First-principles data

Crystal, System, Functional, Remark, Result
aqueous reaction with reactants Br2 and Al(OH)2(AsH2)(H2O) and products AsH2Br and AlBr(OH)2(H2O), "undissociated molecules at 1 mol/L in pure water, no explicit solvent", PBE0-D3(BJ)/SMD//B3LYP-D4, checked against only a few measurements, reaction free energy at 25 °C -258.2 kJ mol⁻¹
aqueous reaction with reactants NH2OH and SiH(OH)(GeH3)2 and products SiH(OH)(GeH3)(ONH2) and GeH4, "undissociated molecules at 1 mol/L in pure water, no explicit solvent", LC-ωPBE-D3(BJ)/SMD//B3LYP-D4, checked against only a few measurements, reaction free energy at 25 °C -75.5 kJ mol⁻¹
aqueous reaction with reactants H2O2 and Cd(OH)(TeH)(H2O)2 and products H2O and Cd(OH)(OTeH)(H2O)2, "undissociated molecules at 1 mol/L in pure water, no explicit solvent", DLPNO-CCSD(T)/CBS//B3LYP-D4 plus ωB97M-V/SMD solvation, checked against only a few measurements, reaction free energy at 25 °C -167.6 kJ mol⁻¹
process HCl + Zr(OH)3(OZrF2(OH)) → ZrF2Cl(OH) + Zr(OH)4 in the aqueous phase, "undissociated molecules at 1 mol/L in pure water, no explicit solvent", ωB97M-V/SMD//B3LYP-D4, checked against only a few measurements, reaction free energy at 25 °C -19.2 kJ mol⁻¹; change in electronic energy on reaction -1.1 kJ mol⁻¹
the aqueous reaction H3PO4 + Se(GeH3)(GeH2OH) → P(O)(OH)2(OGeH2OH) + SeH(GeH3), "undissociated molecules at 1 mol/L in pure water, no explicit solvent", r2SCAN-D4/SMD//B3LYP-D4, checked against only a few measurements, reaction free energy at 25 °C 12.1 kJ mol⁻¹
the aqueous reaction SiF3(SiH(SiH3)2) + H2O → SiF3(OH) + SiH2(SiH3)2, "undissociated molecules at 1 mol/L in pure water, no explicit solvent", PBE0-D3(BJ)/SMD//B3LYP-D4, checked against only a few measurements, reaction free energy at 25 °C -94.4 kJ mol⁻¹
aqueous reaction with reactants NH2OH and GeH(SiH3)3 and products GeH(ONH2)(SiH3)2 and SiH4, "undissociated molecules at 1 mol/L in pure water, no explicit solvent", r2SCAN-D4/SMD//B3LYP-D4, checked against only a few measurements, reaction free energy at 25 °C 14.3 kJ mol⁻¹
aqueous reaction with reactants H2O and Ge(OH)(GeH3)2(OGeH3) and products GeH3(OH) and Ge(OH)2(GeH3)2, "undissociated molecules at 1 mol/L in pure water, no explicit solvent", r2SCAN-D4/SMD//B3LYP-D4, checked against only a few measurements, reaction free energy at 25 °C -5.3 kJ mol⁻¹